With DFT (r2SCAN), we obtain for hexagonal TbNiAl (No. 189) a wavelength of the reflectance dip of 740 nm and a reflectivity at the dip wavelength of 51 %.
With DFT (r2SCAN), we obtain for tetragonal ScNiPdSi3 (No. 139) a wavelength of the reflectance dip of 470 nm and a reflectivity at the dip wavelength of 45 %.
Calculations on tetragonal CaCo2B2 (No. 139) with DFT (r2SCAN) yield a wavelength of the reflectance dip of 460 nm and a reflectivity at the dip wavelength of 27 %.
With DFT (r2SCAN), we obtain for CaLa2YIr (P4/mmm) a wavelength of the reflectance dip of 410 nm and a reflectivity at the dip wavelength of 41 %.
Calculations on cubic Tb3SiBr3 (No. 214) with r2SCAN+rVV10 yield a wavelength of the reflectance dip of 410 nm and a reflectivity at the dip wavelength of 17 %.
Calculations on Cs2InSbI6 (R-3) with r2SCAN+rVV10 yield a wavelength of the reflectance dip of 500 nm and a reflectivity at the dip wavelength of 10 %.
With r2SCAN+rVV10, we obtain for rhombohedral BaCu (No. 166) a wavelength of the reflectance dip of 440 nm and a reflectivity at the dip wavelength of 36 %.
With DFT (r2SCAN), we obtain for tetragonal ordered Sr0.5Ca0.5RuGe (No. 99) a wavelength of the reflectance dip of 460 nm and a reflectivity at the dip wavelength of 37 %.
Calculations on tetragonal Mg3Pt4Sn (No. 139) with DFT (r2SCAN) yield a wavelength of the reflectance dip of 470 nm and a reflectivity at the dip wavelength of 51 %.
Calculations on orthorhombic NiIn3 (No. 62) with DFT (r2SCAN) yield a wavelength of the reflectance dip of 520 nm and a reflectivity at the dip wavelength of 63 %.
With r2SCAN+rVV10, we obtain for tetragonal La4YTe5 (No. 139) a wavelength of the reflectance dip of 480 nm and a reflectivity at the dip wavelength of 12 %.
With DFT (r2SCAN), we obtain for hexagonal Ti4InC2Sb (No. 187) a wavelength of the reflectance dip of 420 nm and a reflectivity at the dip wavelength of 38 %.
Calculations on rhombohedral Sc3ZrRh4 (No. 166) with DFT (r2SCAN) yield a wavelength of the reflectance dip of 420 nm and a reflectivity at the dip wavelength of 31 %.
With DFT (r2SCAN), we obtain for cubic Mg3Ir2Si (No. 227) a wavelength of the reflectance dip of 500 nm and a reflectivity at the dip wavelength of 45 %.
With r2SCAN+rVV10, we obtain for PtAlTe4 (C2/m) a wavelength of the reflectance dip of 420 nm and a reflectivity at the dip wavelength of 42 %.
With r2SCAN+rVV10, we obtain for trigonal Ba6Pt2Au (No. 162) a wavelength of the reflectance dip of 410 nm and a reflectivity at the dip wavelength of 11 %.
Calculations on orthorhombic Ca3Cu4Sn4 (No. 71) with DFT (r2SCAN) yield a wavelength of the reflectance dip of 690 nm and a reflectivity at the dip wavelength of 40 %.
With DFT (r2SCAN), we obtain for PtIn (P63/mmc) a wavelength of the reflectance dip of 470 nm and a reflectivity at the dip wavelength of 47 %.
With DFT (r2SCAN), we obtain for tetragonal BaAgAu2Si (No. 123) a wavelength of the reflectance dip of 410 nm and a reflectivity at the dip wavelength of 38 %.
With r2SCAN+rVV10, we obtain for monoclinic Co2PtSe6 (No. 12) a wavelength of the reflectance dip of 720 nm and a reflectivity at the dip wavelength of 41 %.
With DFT (r2SCAN), we obtain for tetragonal Ca2Cu3InGa4 (No. 115) a wavelength of the reflectance dip of 400 nm and a reflectivity at the dip wavelength of 43 %.
With DFT (r2SCAN), we obtain for SrRu2Sb2 (I4/mmm) a wavelength of the reflectance dip of 440 nm and a reflectivity at the dip wavelength of 34 %.
With DFT (r2SCAN), we obtain for tetragonal Mg3NiAu4 (No. 123) a wavelength of the reflectance dip of 580 nm and a reflectivity at the dip wavelength of 72 %.
With DFT (r2SCAN), we obtain for orthorhombic Zr3AuC (No. 63) a wavelength of the reflectance dip of 390 nm and a reflectivity at the dip wavelength of 36 %.
Calculations on orthorhombic Sc3HfNi2 (No. 26) with DFT (r2SCAN) yield a wavelength of the reflectance dip of 440 nm and a reflectivity at the dip wavelength of 44 %.
Calculations on orthorhombic ordered Zr0.25Ti0.75N (No. 65) with DFT (r2SCAN) yield a wavelength of the reflectance dip of 410 nm and a reflectivity at the dip wavelength of 11 %.
Calculations on monoclinic AsP2 (No. 12) with r2SCAN+rVV10 yield a wavelength of the reflectance dip of 750 nm and a reflectivity at the dip wavelength of 30 %.
With DFT (r2SCAN), we obtain for monoclinic Mo2Zn2Al7 (No. 12) a wavelength of the reflectance dip of 700 nm and a reflectivity at the dip wavelength of 43 %.
Calculations on Fe2NiPd (I4/mmm) with DFT (r2SCAN) yield a wavelength of the reflectance dip of 460 nm and a reflectivity at the dip wavelength of 56 %.
With DFT (r2SCAN), we obtain for orthorhombic Nb12Al3Sn (No. 47) a wavelength of the reflectance dip of 480 nm and a reflectivity at the dip wavelength of 53 %.
Calculations on tetragonal Sc4Pd3Ag (No. 123) with DFT (r2SCAN) yield a wavelength of the reflectance dip of 460 nm and a reflectivity at the dip wavelength of 22 %.
Calculations on LaAg2Zn3 (P6/mmm) with DFT (r2SCAN) yield a wavelength of the reflectance dip of 390 nm and a reflectivity at the dip wavelength of 32 %.